amorphous SiO2 film surface with an areal OH density of 4.1/nm², reaction O-H* + Hf(NMe2)4 → O-Hf(NMe2)3* + HNMe2 (Hf(NMe2)4 = tetrakis(dimethylamido)hafnium) at a full inhibitor layer of pivalic acid (bound by tBuCOOH + OH* → C5H9O2* + H2O; 2.8 per nm²), less one molecule per cell,, lateral cell area 1.45 nm², under 10 Pa of gas by transition-state theory on HSE06-D3(BJ)//r2SCAN+rVV10 (remark: not checked against measurements; one patch of a glass that a learned potential made; the slab has a lower form; with estimated vibrations) => Arrhenius activation energy of desorption of the gaseous product (250 °C) 0.50 eV, log10 of the rate constant of desorption of the gaseous product in s⁻¹ (250 °C) 12.0
amorphous Si3N4 with surface densities of 4.3 NH2 and 4.3 NH per nm², reaction CH3O3S* + H* → MeSO3H at a full inhibitor layer of methanesulfonic acid (bound by MeSO3H + NH2* → CH3SO3* + NH3; 3.4 per nm²), slab cell with a surface area of 1.16 nm² by transition-state theory on ωB97M-V//r2SCAN+rVV10 (remark: r2SCAN+rVV10 missed its lab check on layers' densities and losses; its edge-sharing tetrahedra may be unusually reactive; one patch of a glass that a learned potential made; the slab has a lower form) => Arrhenius activation energy of desorption of the gaseous product (250 °C) 1.12 eV, log10 of the rate constant of desorption of the gaseous product in s⁻¹ (250 °C) 6.5